Computed values

Al8SbAs7 in F-43m, Sc on Al's site, an ordered alloy, on the 16e site with 4 As neighbours at a mean 2.48 Å
functional: hybrid DFT (HSE06)
only stable charge state q: 0.00 e

InAlP2 (P-4m2) with Si on 6.25% of the Al sites (6.8×10²⁰ cm⁻³), ordered alloy, periodic array of neutral dopants, at the undoped r2SCAN lattice, no spin-orbit coupling
functional: TASK on r²SCAN geometries
remark: not checked against measurements
doped-to-undoped band velocity ratio at the Fermi surface, corrected for supercell band folding: 0.89
unfolded spectral weight at the Fermi level: 89 %
projection of the band onto Si atoms at the Fermi surface: 6.7 %
host band weight on the substitution site before doping (at the Fermi surface): 1.0 %

interstitial hydrogen near the Si₃N₄/Si(111) heterointerface, 0.6 Å into the amorphous Si3N4 from interface 1, bonded to 1 N at charge +1, bonded to 1 Si at charge -1
functional: hybrid DFT (HSE06)
remark: one site in one model
net spin polarization N↑ − N↓ in charge state -1: 0.00 μ_B
closest-neighbor bond length of the H atom, to Si, charge state -1: 1.544 Å
IAO charge on the hydrogen atom (q = -1): -0.21 e

Si in Fd3̄m, No. 227, interstitial K at the Frank partial of vacancy type, Burgers vector 1/3⟨111⟩, line along ⟨110⟩, fault plane (111), core structure: 5/7 ring, with every atom fourfold, one defect per 15.4 Å of line
functional: DFT (r2SCAN)
dNN(K) at the dislocation core, q = +1: 3.03 Å
q_Löwdin(K) at the dislocation core, defect charge q = +1: 0.82 e
distance r from the core center, most stable site, charge state +1: 2.2 Å
percentage excess in Voronoi volume, in the pristine core, at its preferred site in charge state +1: 1.0 %